DFT results

With r2SCAN+rVV10, we obtain for Ag2Ga2TeSe3 in C2 a volume per atom of 25.8 Å^3/atom.

Calculations on Be7Cu16PbGe8Te32 in P-4, No. 81 with DFT-PBEsol yield a ΔEf of -0.10 eV/atom.

With DFT-r2SCAN, we obtain for Ir4TiHfSc2(110) surface in Immm, No. 71 a C adsorption energy (r2SCAN) of 1.95 eV, an O adsorption energy (r2SCAN) of -2.23 eV and a carbon adsorption energy minus oxygen adsorption energy with the r2SCAN meta-GGA functional of 4.18 eV.

Calculations on RhFeSi2 in P21, No. 4 with DFT-r2SCAN yield a D_calc of 7.35 g/cm^3, a signed distance to the hull of all other phases (positive above) of 34 meV atom⁻¹, a cohesive energy (E_coh) of 5.39 eV/atom and a density of states at the Fermi level of 0.24 per eV per atom.

With DFT-HSE06, we obtain for Ac2GdKO4I2 in P4/mmm, No. 123 a theoretical lowest direct bandgap of 3.67 eV and a theoretical band gap in the presence of spin-orbit coupling of 3.54 eV.

Calculations on SrZn2(AsO4)2 in P21/c with DFT-r2SCAN yield a ΔEf of -1.88 eV/atom.

With DFT-r2SCAN, we obtain for CuGe in P213, No. 198 a ΔEf of 0.31 eV/atom.

With DFT-r2SCAN, we obtain for CuNi2Co2 in R3m, No. 160 a D_calc of 9.19 g/cm^3, a cohesive energy (E_coh) of 4.48 eV/atom and a density of states at the Fermi level of 0.917 per eV per atom.